Calculated properties

optB88-vdW//rev-vdW-DF2 predicts that Ni(iPr-dad)2 adsorbed on Ni/Si-terminated NiSi(010) (axes b < a < c) (iPr-dad: 1,4-diisopropyl-1,4-diazabutadiene) (remark: the same calculation in rev-vdW-DF2 missed its lab check on binding energies) has a harmonic Gibbs free energy of adsorption at 10 Pa and 200 °C of -1.72 eV, a harmonic Gibbs free energy of adsorption at 10 Pa and 300 °C of -1.37 eV and a harmonic Gibbs free energy of adsorption at 10 Pa and 400 °C of -1.03 eV.

RPBE//rev-vdW-DF2 predicts that the dissociation of adsorbed C₂H₆ into adsorbed C₂H₅ and H on W(110) (remark: the reactant is unbound in this method, so this means little) has an activation energy (Ea) relative to the adsorbed reactant state of 0.85 eV.

PBEsol on HSE06 geometries predicts that a substitutional Mo impurity at the Si site in 4H-silicon carbide (4H polytype, charge +1, spin 1/2, on the quasi-cubic site of Si, about Cs symmetry, nucleus: Si with 4 C at 1.88 to 1.90 Å, 3.18 Å from the atom with the most spin, mean of 6 alike) (remark: a mean over unlike nuclei or directions; the isotropic part lacks core polarization) has an isotropic HFCC of ²⁹Si of -42.6 MHz and an axial component b of the ²⁹Si hyperfine tensor (A∥ = a + 2b) of -2.79 MHz.

r2SCAN molecular dynamics predicts that the recoil ejection of GaF from the surface of initially bare amorphous InGaZnO4, then modified (O replaced by 2 F: 0.9 per nm²) (kick along the outward normal to the group GaF as a whole with ligands that it shared with its neighbours, which has 3 Ga-O, 1 Ga-F and 1 F-In bonds to the surface and whose Ga lies 1.48 Å below the highest atom, 1.16 nm² cell at 0 K, one trajectory after a recoil of 17.18 eV, the departing fragment being the kicked atoms with any ligands that hung on them, less any that have broken away) (remark: a learned potential made the glass) has an E⊥ of the departing fragment at 82.48 fs of 3.41 eV, an E⊥ of the departing fragment at 103.62 fs of 2.32 eV, an E⊥ of the departing fragment at 126.56 fs of 1.47 eV, an E⊥ of the departing fragment at 158.11 fs of 1.41 eV, an E⊥ of the departing fragment at 191.11 fs of 1.26 eV and an E⊥ of the departing fragment at 224.11 fs of 0.76 eV.

PBEsol predicts that a 6-atom Mn cluster on Ir(111) (lowest form found, unreacted with the surface) (remark: the same calculation in r2SCAN+rVV10 missed its lab check) has an Eb/n relative to isolated adatoms (positive = attractive) of 0.16 eV, a reaction energy for cluster(N) → cluster(N−1) + isolated adatom, all adsorbed of 0.28 eV, a per-atom atomisation energy of the adsorbed cluster into gas-phase atoms, leaving the clean slab of 4.36 eV, an energy required to break up into separate 4- and 2-atom clusters on the surface of 0.55 eV and an energy required to break up into separate 3- and 3-atom clusters on the surface of 0.41 eV.

ωB97M-V/C-PCM//B3LYP-D4 predicts that the aqueous oxidation of the Ge-Si bond of Ge(OH)-Si at a corner of a ten-atom cage cut from silicon and capped with H, as on a (111) face, with Si elsewhere (a cluster model of SiGe) by peracetic acid (3 further explicit waters, etchant at 1 mol/L, multistep oxidation) (remark: this method missed its lab check) has a Gibbs free energy of association of the separated reactants into the reactant complex at 25 °C of 21.7 kJ mol⁻¹, a Gibbs free energy of the first transition state (Si-O bond formation) relative to the separated reactants at 25 °C of 81.3 kJ mol⁻¹, a G(intermediate) − G(separated reactants) with the bond still intact at 25 °C of 53.5 kJ mol⁻¹, a Gibbs energy of the second transition state relative to the separated reactants (Ge-O forms, Ge-Si breaks and O-O breaks, 25 °C) of 75.4 kJ/mol and a relative Gibbs energy of the post-reaction complex (25 °C, separated reactants as zero) of -407.2 kJ mol⁻¹.

r2SCAN predicts that the (415̄3) twin grain boundary in WC-structure TaN (remark: not checked against measurements; a lower structure may exist; the cut leaves faces that lie above the crystal's plain ones) has a work of separation (W_sep) of 3.94 J/m².

HSE06 on r2SCAN geometries predicts that a Zn atom (bonded to 4 O; to 5 O without the defect; 2.84 Å from the defect) at interstitial H (charge -1; as H on metal; nearest metals Zn at 1.7 Å, In at 1.9 Å, Zn at 2.8 Å, Zn at 3.0 Å and Zn at 3.4 Å) in a-In-Zn-O (cation ratio In:Zn = 2:1) (remark: such values missed their lab check; a learned potential made the glass; usually not the lowest form at this charge; includes a lasting rearrangement of the glass; the sign means little, as η is near 1) has a QCC C_Q for Zn-67 of 25.1 MHz.

r2SCAN+rVV10 gives polar Pca2₁ ZrO₂ containing Ga on 6.25% of cation sites together with compensating O-site vacancies on 1.56% of O sites ((111) film at -1% biaxial strain, one quasi-random Zr30Ga2O63 cell, uniform polarization reversal with oxygen crossing the cation planes, through Pbcm) (remark: the polar phase is strongly distorted) a cell volume per cation at the saddle point of 32.79 Å³ and a calculated energy gap (at the transition state) of 3.81 eV.

RPBE//rev-vdW-DF2 predicts that adsorbed CHOH on the Al-terminated ZrAl₃(110) slab in the D0₂₃ structure (remark: the same calculation in rev-vdW-DF2 missed its lab check) has a ΔEf (vs. CH₄(g), H₂O(g), H₂(g)) of 2.10 eV.

HSE06-D3//r2SCAN+rVV10 predicts that Ta(NMe2)5 adsorbed on GaN(0001), with NH2 on three in four of the top Ga atoms and NH3 on the rest (coverage 0.95 per nm², intact) (remark: not checked against measurements; the slab has an unscreened polarization field) has an energy of adsorption, negative when adsorption is favorable of -0.85 eV.

HSE06 ΔSCF on r2SCAN+rVV10 geometries gives an S atom (in F3S; bonded to 3 F, and to O of the surface) of reacted SF4 (split into F3S (on O) and F (on Hf)) on hydroxylated monoclinic HfO2(-111), with 2.3 terminal OH and 2.3 bridging OH per nm² (coverage 0.76 per nm²) (remark: not checked against measurements; other products may be lower; less sure, as electrons probably drifted into a level that the hole pulls down) a ΔBE(S 2p3/2) vs. gas-phase SF₄ (reference S bonded to 4 F) of -3.03 eV.

PBEsol ΔSCF on r2SCAN+rVV10 geometries gives a C atom (bonded to H, 2 C and Ru; one of 4 alike) of intact adsorbed Ru(EtCp)2 on bare Cu(100) (coverage 0.99 per nm²) (remark: not checked against measurements; partly dissociated, with a bond stretched by over 18%; a charge-transfer final state, so the main line may lie higher) a core-level C 1s binding-energy shift (relative to C bonded to H, 2 C and Ru in gaseous Ru(EtCp)2, a mean over 4 such atoms, after adding the adsorbate-free surface's work function) of -0.37 eV.

HSE06 predicts that Si substituting for the Ga of a Ga dangling bond with three N back-bonds near the interface of Si₃N₄ on the polar faces of Al₀.₂₅Ga₀.₇₅N (0.6 Å into the Al0.25Ga0.75N from interface 1, the metal face, (0001), of Al0.25Ga0.75N against Si3N4) (remark: one site in one model; the defect moves or rebonds away from this site) has a spin-only total magnetic moment of the supercell, charge state +2 of 0.00 Bohr magnetons, a minimum bond length at the Si atom (Si–N bond), charge state +2 of 1.746 Å and an intrinsic atomic orbital charge, Si atom, q = +2 of 1.45 e.

r2SCAN ΔSCF on r2SCAN+rVV10 geometries gives an Al atom (in C2H5Al; bonded to 2 C, and to 2 Ta of the surface) of reacted AlMe3 (split into C2H5Al (on Ta), H (on Ta) and CH3 (on Ta)) on bare Ta(110) (coverage 0.81 per nm²) (remark: its lab check passed, but had no case like this; its calibration, in a metal, may not carry over; other products may be lower) an Al 2p3/2 BE (vs. EF, one-point calibration to experiment) of 72.31 eV.

HSE06 gives interstitial O in wurtzite AlN (space group P63mc) (net spin 1 μB at charge -1 and 0 μB at charge -2, in a metastable form at charge -2) (remark: one charge is never the lowest (negative U)) an ε(−1/−2) − Ev of 3.05 eV and an Ec − ε(−1/−2) of 2.55 eV.